Computed values

Task: estimate the DFT-HSE06 result for AgPt2Zn [I-4m2, no. 119] (with the lattice vectors of RhPt2Zn).
Answer: computed band gap 0.00 eV